Relaxed structures from a DFT study of the reaction MoH2Cp2* → MoH2(cyclo[CCHCHCHCH])(Cp)* + H* on Si-terminated tetragonal MoSi2(112) precovered with 6.1 Cl per nm²

They can include metastable forms and reference structures, such as a clean host or a free molecule. Learned potentials proposed many of the starting structures, and made any amorphous part.

A slab (Cl10Mo32Si80), relaxed in rev-vdW-DF2 with the first 64 atoms held:
122
Lattice="12.8556 0 0 -0.0108 12.8556 0 0 0 27.5" pbc="T T F"
Si 0.033 0.033 6
Si 6.461 0.033 6
Si 3.244 3.247 6
Si 9.672 3.247 6
Si 0.028 6.461 6
Si 6.456 6.461 6
Si 3.239 9.675 6
Si 9.667 9.675 6
Si 4.03 0.817 6.673
Si 10.458 0.817 6.673
Si 0.814 4.031 6.673
Si 7.242 4.031 6.673
Si 4.025 7.245 6.673
Si 10.453 7.245 6.673
Si 0.808 10.459 6.673
Si 7.236 10.459 6.673
Mo 1.63 1.631 7.321
Mo 8.058 1.631 7.321
Mo 4.841 4.845 7.321
Mo 11.269 4.845 7.321
Mo 1.624 8.059 7.321
Mo 8.052 8.059 7.321
Mo 4.836 11.273 7.321
Mo 11.263 11.273 7.321
Si 5.657 2.445 7.968
Si 12.085 2.445 7.968
Si 2.44 5.659 7.968
Si 8.868 5.659 7.968
Si 5.652 8.873 7.968
Si 12.079 8.873 7.968
Si 2.435 12.087 7.968
Si 8.863 12.087 7.968
Si 0.015 0.015 8.641
Si 6.443 0.015 8.641
Si 3.226 3.229 8.641
Si 9.654 3.229 8.641
Si 0.01 6.443 8.641
Si 6.438 6.443 8.641
Si 3.221 9.657 8.641
Si 9.649 9.657 8.641
Mo 4.042 0.829 9.289
Mo 10.47 0.829 9.289
Mo 0.826 4.043 9.289
Mo 7.253 4.043 9.289
Mo 4.037 7.257 9.289
Mo 10.465 7.257 9.289
Mo 0.82 10.471 9.289
Mo 7.248 10.471 9.289
Si 1.642 1.643 9.937
Si 8.069 1.643 9.937
Si 4.853 4.857 9.937
Si 11.281 4.857 9.937
Si 1.636 8.071 9.937
Si 8.064 8.071 9.937
Si 4.847 11.285 9.937
Si 11.275 11.285 9.937
Si 5.639 2.427 10.609
Si 12.066 2.427 10.609
Si 2.422 5.641 10.609
Si 8.85 5.641 10.609
Si 5.633 8.855 10.609
Si 12.061 8.855 10.609
Si 2.417 12.069 10.609
Si 8.845 12.069 10.609
Mo 6.453 0.017 11.249
Mo 3.234 3.235 11.236
Mo 0.012 6.447 11.245
Mo 9.657 9.658 11.244
Mo 0.02 0.027 11.27
Mo 9.672 3.23 11.276
Mo 6.437 6.444 11.255
Mo 3.225 9.667 11.265
Si 7.228 10.464 11.849
Si 4.03 0.852 11.889
Si 10.398 0.888 11.858
Si 0.842 4.03 11.886
Si 7.227 4.009 11.864
Si 4.022 7.24 11.853
Si 10.464 7.223 11.856
Si 0.843 10.485 12.038
Si 11.309 11.087 12.516
Si 1.635 1.637 12.604
Si 4.803 4.806 12.68
Si 11.293 4.843 12.729
Si 1.6 8.044 12.679
Si 8.058 8.053 12.739
Si 4.834 11.282 12.729
Si 8.055 1.613 12.791
Mo 5.627 2.417 13.138
Mo 2.435 5.654 13.135
Mo 8.838 5.651 13.103
Mo 8.834 12.028 13.148
Mo 12.134 2.427 13.194
Mo 5.637 8.835 13.153
Mo 12.012 8.768 13.173
Mo 2.428 12.108 13.197
Si 6.481 0.042 13.83
Si 9.419 3.365 13.823
Si 0.084 6.432 13.815
Si 6.469 6.433 13.824
Si 3.304 9.53 13.795
Si 9.653 9.63 13.824
Si 11.14 0.07 13.963
Si 3.453 3.403 14.297
Si 7.21 10.399 14.313
Si 0.968 3.925 14.448
Si 0.56 0.453 14.468
Si 4.095 0.709 14.503
Si 7.083 4.076 14.526
Si 4.099 7.087 14.501
Si 10.362 7.158 14.455
Si 1.801 10.764 15.136
Cl 10.744 2.723 15.398
Cl 12.783 9.678 15.439
Cl 3.957 3.919 16.29
Cl 0.651 0.792 16.544
Cl 0.622 4.283 16.487
Cl 10.396 7.176 16.546
Cl 4.395 0.601 16.57
Cl 7.405 4.057 16.594
Cl 4.104 7.347 16.57
Cl 2.456 10.669 17.079
